DFT results

r²SCAN predicts that Cs2AgCl7 (cesium silver chloride) in I4/mmm has a theoretical band-gap energy of 1.1 eV.